Computed values

Au2Sb2Te (Cmc21) by r2SCAN+rVV10 => formation energy 0.0 eV/atom
CoGe (P6/mmm) by r²SCAN => formation energy -0.1 eV/atom